Simulation summary

We ran r2SCAN on Ni4LaMg in No. 216 and found that its cell volume per atom is 14.8 A^3/atom.
We ran r2SCAN on PbMgF6 in No. 225 and found that its calculated direct band gap is 3.654 eV.
When GaAlN2 in P4/mmm is calculated with HSE06, the calculated direct band gap is 3.678 eV.
When TiWTa in No. 38 is calculated with EAM (force field), the incompressibility is 179 GPa.
We ran r2SCAN on RhZrAs in No. 216 (remark: doubtful) and found that its effective mass of electrons is 0.39 m_e.
When SnCuPdSc in No. 216 is calculated with r2SCAN, the DOS near E_F (about ±0.2 eV) is 0.341 states/eV per atom and the average v_F is 5.627 10⁵ m/s.
We ran optB88-vdW on VS in P-6m2 and found that its DOS near E_F (about ±0.2 eV) is 0.786 states/eV per atom and its average v_F is 3.323 10⁵ m/s.
We ran HSE06 on AgRbSe in No. 194 and found that its crystallographic density D_x is 4.961 g cm⁻³, its ⟨d_NN⟩ is 2.977 angstrom, its cell parameter a is 4.576 angstrom, its unit-cell parameter c is 10.05 angstrom and its ⟨d_NN⟩ (Rb site, 12-fold coordination) is 3.646 angstrom.
We ran PBEsol+D3(BJ) on ordered Ge0.5Si0.5C in No. 115 (-1.2% biaxial strain parallel to (001)) and found that its cell volume per atom is 10.8 A^3/atom.
We ran r2SCAN on GaCoMnNb in No. 216 and found that its highest Gamma-point phonon wavenumber of the calculated cell is 289.5 cm^-1.
We ran WC on LuNaPo2 in No. 166 (uniaxially strained by +0.8% along [11-20]) and found that its calculated E_gap is 0.97 eV.
We ran HSE06+D3 on SnHfSSe3 in No. 156 (P = 1 GPa) and found that its calculated direct band gap is 2.071 eV.
When ScGa5InSb7 in No. 160 is calculated with PET-MAD-S 1.6 (machine-learned potential), the frequency of the lowest Γ-point optical mode (negative values denote imaginary frequencies) is 11.84 cm^-1.
We ran r2SCAN+D3(BJ)-ATM on ZnHg3MgTe5 in No. 160 (remark: doubtful: the gap is so narrow that the bands may be inverted) and found that its effective mass of electrons is 0.03 m_e.
We ran PBEsol on BiInY2O7 in No. 40 (remark: doubtful) and found that its m_h* (harmonic average over directions) is 2.068 m_e.
We ran MACE-MPA-0+D3(BJ) (machine-learned potential) on InTe in C2/m and found that its frequency of the lowest Γ-point optical mode (negative values denote imaginary frequencies) is 26.97 cm^-1.